First-principles data

We ran DFT-LDA on a single layer of Ga2Se3 adopting an α-In2Se3-type lattice (-4% equibiaxial strain, relaxation seeded with a polar structure, top/bottom metal coordination 6/4) (remark: not checked against measurements) and found that its lattice constant a is 3.586 Å, its out-of-plane distance Δz between the two surface atomic planes is 6.41 Å, its height of the middle anion above the metals' mean is 0.356 Å, its out-of-plane 2D polarization (positive upward) is -11.25 pC/m, its electrostatic potential offset of the upper vacuum from the lower vacuum is -1.270 V and its mean in-plane 2D stress (positive if tensile) is -6.44 N/m. We ran rev-vdW-DF2 on Rh(cod)Cp adsorbed on Rh(111) precovered with 7.6 O per nm² (1.57 nm² cell, cod: 1,5-cyclooctadiene) (remark: this method missed its lab check on clean surfaces; the search may have missed a lower arrangement of the layer) and found that its formation energy (against Rh(cod)Cp(g)) is -1.27 eV and its ΔE_ads relative to the clean surface (positive = weaker adsorption) is 0.28 eV. When an O atom (in O2; bonded to O, and to C of the surface; accepting an H bond from O) of reacted O2 (turned into CH3O2 (with CH3 from the slab, on Si)) on (101) surface of α-cristobalite SiO2 bearing 2.4 trimethylsiloxy and 2.4 OH groups per square nanometer (surface concentration Γ = 0.61 nm⁻²) is calculated with PBEsol ΔSCF on r2SCAN+rVV10 geometries (remark: its lab check passed, but had no case like this; one of several forms of this termination; other products may be lower; less sure, as electrons probably drifted into a level that the hole pulls down), the O 1s binding energy (referenced to the vacuum level of the adsorbate-free surface, calibrated to one measured line) is 539.05 eV and the oxygen 1s core-electron binding energy shift (ΔCEBE) from the same level in the substrate is 1.83 eV. We ran HSE06 (partly with r2SCAN force constants) + T-matrix and Boltzmann transport on interstitial As in wurtzite AlN (P63mc) (charge -1, no free-carrier scattering, 1e20 defects/cm³, 300 K, relaxation-time approximation) (remark: the same calculation in r2SCAN missed its lab check on dopants that give free carriers; the defect's scattering is probably a little low; rough, as a distortion around the defect is nearly unstable) and found that its 50% accumulation frequency of the lattice thermal conductivity is 6.8 THz and its phonon mean free path at 50% cumulative thermal conductivity is 31 nm. We ran optB88-vdW//rev-vdW-DF2 on the reaction CH3* → CH2* + H* on Cu(111) (remark: the same calculation in rev-vdW-DF2 missed its lab check) and found that its reaction barrier measured from the adsorbed reactant is 1.44 eV. We ran r2SCAN meta-GGA on a Ga atom (bonded to 5 O at 1.80 to 2.34 Å) in In-Ga-Zn oxide (amorphous, 1:3:6 metal atomic ratio) (quenched, defect-free, sample ID 1) (remark: such values missed their lab check; a learned potential made the glass) and found that its ⁷¹Ga QCC (C_Q) is 23.4 MHz and its EFG asymmetry parameter η is 0.17. When bis(cyclopentadienyl)dihydridomolybdenum adsorbed on a full inhibitor layer of acetylacetone (enol) (bound by Hacac → C5H7O2* + ½ H2; 3.3 per nm²) on bare (110) face of molybdenum (supercell area of 1.54 nm²) is calculated with optB88-vdW//r2SCAN+rVV10 (remark: not checked against measurements), the molecular adsorption energy (negative if bound) is -0.73 eV. When the reaction RuCpEt(CO)2 → Ru(C5H5)Et(CO)* + CO* (RuCpEt(CO)2 = dicarbonyl(cyclopentadienyl)(ethyl)ruthenium) at a full inhibitor layer of butanethiol (bound by BuSH → C4H9S* + ½ H2; 5.7 per nm²), less one molecule per cell, on bare (0001) face of ruthenium (supercell area of 1.57 nm²) is calculated with optB88-vdW//r2SCAN+rVV10 (remark: not checked against measurements; the inhibitors move aside, over an unknown barrier), the reaction energy to the adsorbed products, relative to the separated reactants is -0.41 eV. We ran rev-vdW-DF2 on an adatom of O on free-standing monolayer InSe (remark: the same atoms are lower as another defect; not checked against measurements) and found that its binding energy of the free neutral atom to the sheet (positive if bound) is 3.27 eV. When gaseous HfMe3 (name: trimethylhafnium) is calculated with binary-encounter-Bethe (BEB) theory on Hartree-Fock orbitals with an ωB97M-V threshold (remark: not checked against measurements; Hartree-Fock's electronic state may differ from DFT's), the total electron ionization (EI) cross-section maximum is 14.4 Å² and the energy of the electron-impact ionisation cross-section maximum is 67 eV. We ran r2SCAN+rVV10 on aluminum at the coherent interface between copper (111) and bilayer hexagonal BN (energetically preferred site, 0.66 nm² of interface per solute atom, 1:1 surface cells matched at 0°, mismatch strain of 0.7% and 0.7% taken up by BN) (remark: an idealized interface, with no sites tried inside the BN) and found that its distance from the Al solute to the nearest Cu atom is 2.52 Å, its distance from the Al solute to the nearest N atom is 3.12 Å, its distance from the Al solute to the nearest B atom is 3.43 Å, its Bader charge of the aluminum solute is 1.48 e, its Hirshfeld-projected local moment on the Al impurity atom is 0.00 μB and its Al solute Voronoi volume is 14.3 Å³. We ran HSE06 ΔSCF on an O atom (bonded to 1 Ga at 1.90 Å, 2 Zn at 1.97 Å and 1 In at 2.20 Å; 5.8 Å into the amorphous InGa3Zn2O8 from the interface) in a stack of amorphous Al2O3 on an amorphous InGa3Zn2O8 substrate (remark: atoms' shifts narrowly missed their lab check; one small model of the interface) and found that its O 1s chemical shift from the average binding energy in the bulk-like region of the amorphous InGa3Zn2O8 is -0.16 eV.